First-principles data

r2SCAN with HSE06 band edges run on CuMg2AlSe4 (space group I-42m), V on Mg's site (remark: further charges may be stable) finished: transition level above valence band (+1/0) = 1.41 eV, transition level below conduction band (+1/0) = 1.30 eV
HSE06 hybrid DFT run on BaSe₃ (barium triselenide) (space group P4̄2₁m, #113), As_Se defect, 2c lattice site at (0, 0.5, 0.17) in reduced coordinates finished: transition level above valence band (+1/0) = 0.48 eV, transition level below conduction band (+1/0) = 1.44 eV, transition level above valence band (0/-1) = 0.94 eV, transition level below conduction band (0/-1) = 0.97 eV
r2SCAN+rVV10 with HSE06 band edges run on YBiSe3 (space group P21/m), Bi on Se's site, site 2e at 0.75 0.25 -0.02 (remark: further charges may be stable) finished: transition level above valence band (+3/0) = 0.49 eV, transition level below conduction band (+3/0) = 1.43 eV, transition level above valence band (0/-1) = 0.77 eV, transition level below conduction band (0/-1) = 1.15 eV
HSE06 hybrid DFT run on 10H-ZnS (space group P63mc), P on S's site, site 2b at 1/3 2/3 0.88 finished: transition level above valence band (+1/0) = 0.53 eV, transition level below conduction band (+1/0) = 2.86 eV, transition level above valence band (0/-1) = 0.94 eV, transition level below conduction band (0/-1) = 2.44 eV; vs expt.: ZnS (phase not stated): defect level above the valence band 550 meV, or 0.55 eV (for P, acceptor)